DFT results

* RuS2 in Pnnm, (001) surface, 19.8 Å film: PBE+rVV10L (remark: doubtful: it includes the strain energy of another functional's geometry) surface energy 1.72 J/m2